* amorphous form of In2O3, O atom (bonded to 4 In at 2.13 to 2.19 Å), defect-free, quenched sample 7: r2SCAN (remark: such values missed their lab check; a learned potential made the glass) quadrupole coupling C_Q of ¹⁷O -2.51 MHz, field-gradient asymmetry η 0.59
* amorphous InGaZnO4 (cooled at 3 K/ps), O atom (bonded to 1 In, 1 Ga and 2 Zn at 1.85 to 2.17 Å), defect-free, quenched sample 6: r2SCAN (remark: such values missed their lab check; a learned potential made the glass) quadrupole coupling C_Q of ¹⁷O 4.47 MHz, field-gradient asymmetry η 0.38
* amorphous In-Ga oxide (In:Ga = 1:5), O atom (bonded to 1 In and 2 Ga; 3.54 Å from the defect) at interstitial H (charge -1; as a hydroxyl; nearest metals Ga at 2.5 Å, Ga at 2.6 Å, Ga at 2.8 Å, Ga at 3.0 Å and Ga at 3.2 Å): LAK on r²SCAN geometries (remark: such values missed their lab check; a learned potential made the glass; metals trap two of the electrons, and in HSE06 such forms are almost never as stable as charge +1; includes a lasting rearrangement of the glass) quadrupole coupling C_Q of ¹⁷O 5.57 MHz
* a-InGaO (In:Ga = 1:2), O atom (bonded to 2 Ga; 3.90 Å from the defect) at an O vacancy (charge +2; the missing O was bonded to 1 In and 2 Ga; nearest metals Ga at 2.0 Å, Ga at 2.1 Å, In at 2.2 Å, Ga at 3.3 Å and Ga at 3.5 Å): LAK on r²SCAN geometries (remark: such values missed their lab check; a learned potential made the glass) quadrupole coupling C_Q of ¹⁷O 4.26 MHz
* amorphous In-Ga-Zn oxide (In:Ga:Zn = 2:1:1), O atom (bonded to 1 In, 1 Ga and 1 Zn at 1.85 to 2.21 Å), defect-free, quenched sample 8: r2SCAN (remark: such values missed their lab check; a learned potential made the glass) quadrupole coupling C_Q of ¹⁷O 2.33 MHz, field-gradient asymmetry η 0.45
* a-GaZnO (Ga:Zn = 2:1), O atom (bonded to 2 Ga and 1 Zn; 2.99 Å from the defect) at an O vacancy holding one H (charge +1; as H on metal; the missing O was bonded to 2 Ga and 1 Zn; nearest metals Ga at 1.6 Å, Zn at 1.9 Å, Ga at 2.1 Å, Zn at 3.4 Å and Zn at 3.7 Å): LAK on r²SCAN geometries (remark: such values missed their lab check; a learned potential made the glass) quadrupole coupling C_Q of ¹⁷O 5.05 MHz
* amorphous phase of In-Ga-Zn-O with 2:1:3 cation stoichiometry, O atom (neighbours Zn at 2.00 Å (which has 4 O), In at 2.12 Å (5 O), In at 2.20 Å (4 O), Zn at 2.27 Å (5 O); 2.88 Å from the defect) at an O vacancy (charge 0; the missing O was bonded to 3 In and 1 Zn; nearest metals Zn at 1.9 Å, In at 1.9 Å, In at 2.1 Å, In at 2.3 Å and Ga at 3.3 Å): r2SCAN (remark: such values missed their lab check; a learned potential made the glass; the sign means little, as η is near 1) quadrupole coupling C_Q of ¹⁷O -3.06 MHz, field-gradient asymmetry η 0.87
* amorphous In-Zn oxide (In:Zn = 1:5), O atom (bonded to 4 Zn; 3.41 Å from the defect) at an O vacancy (charge +2; the missing O was bonded to 4 Zn; nearest metals Zn at 1.7 Å, Zn at 2.4 Å, Zn at 2.7 Å, Zn at 2.9 Å and In at 3.1 Å): r2SCAN (remark: such values missed their lab check; a learned potential made the glass; includes a lasting rearrangement of the glass) quadrupole coupling C_Q of ¹⁷O 2.86 MHz, field-gradient asymmetry η 0.35